Task: estimate the HSE06+BSE result for rhombohedral ordered CaS0.5Se0.5 (R-3m).
Answer: refractive index at λ = 589 nm from the Bethe–Salpeter equation 2.490

Q: What does HSE06+BSE give for cubic ZrO2 (Fm-3m)?
A: The refractive index at λ = 589 nm from the Bethe–Salpeter equation is 2.419.
Experiment gives it a refractive index of 2.2536 (cubic, at 361.051 nm, 298 K, yttria-stabilised cubic zirconia).

Q: What does HSE06+BSE give for cubic PbCl2 (Fm-3m)?
A: The refractive index at λ = 589 nm from the Bethe–Salpeter equation is 2.435.
In experiments on PbCl2 (cotunnite, Pnma), the refractive index is 2.217 (at 589 nm).

Q: What does G0W0+BSE give for chalcopyrite MgSiN2 (I-42d) (pressure: 5 GPa)?
A: The refractive index at λ = 589 nm from the Bethe–Salpeter equation is 2.092.